Calculated properties

When tetragonal ordered Hg0.8Zn0.2Se0.2Te0.8 in I-4m2, tetragonal is calculated with Stillinger-Weber (force field), the volume is 31.4 Å³ per atom.

When CaPt2ZnSi in P4/nmm is calculated with DFT (PBEsol), the volume is 17.5 Å³ per atom.